Computed values

Q: What does DFT (r2SCAN) give for one chlorine atom introduced into the amorphous Ti₃₅Si₂₂N₄₃ structure (in one cell, at the highest saddle of the easiest endless path, with nearby atoms Ti 2.28, Si 2.48, Ti 2.53, N 2.55, N 2.60, Ti 2.63, Ti 2.68 Å away, without zero-point energy) (remark: not checked against measurements; the glass itself settled at a site, which makes this unsure; a most stable site has a host atom moved to another place, and a lower one may have been missed; for H in metallic glasses such barriers are mostly above the measured ones; a learned potential made the glass)?
A: The activation energy for diffusion is 4.83 eV.